Computed values

α-cristobalite SiO2(101) with 4.9 single silanols per nm², C atom (bonded to 3 C and Sr; one of 10 alike) of intact adsorbed Sr(C5Me5)2, coverage 0.61 per nm²
functional: r²SCAN ΔSCF on r²SCAN+rVV10 geometries
remark: not checked against measurements; at best metastable, as a reacted form is lower
core-level C 1s binding-energy shift (relative to C bonded to 3 C and Sr in gaseous Sr(C5Me5)2): -0.68 eV
initial-state part of the C 1s shift (relative to C bonded to 3 C and Sr in gaseous Sr(C5Me5)2): -0.11 eV
final-state (screening) part of the C 1s shift (relative to C bonded to 3 C and Sr in gaseous Sr(C5Me5)2): -0.57 eV